bare Mo(110) versus β-Si3N4(0001) with 6.0 OH and 6.0 NH per nm², initial uptake of MoCl5 with no inhibitor, precursor at 10 Pa / transition-state theory on r2SCAN+rVV10 (no better than guessing on published processes) (remark: this method missed its lab check on sticking probabilities; first steps on ideal surfaces, not a film's selectivity; the limits are for a further step that takes 1 s or no time; the slab has a lower form; this approach missed its lab check on selectivity; uptake on Mo(110) may be too high; uptake on hydroxylated Si3N4 may be too high) / lower limit of log10(uptake rate on Mo(110) / uptake rate on hydroxylated Si3N4) at 250 °C 0.0 / log₁₀ of uptake rate on Mo(110) over hydroxylated Si3N4 (upper limit, 250 °C) 4.8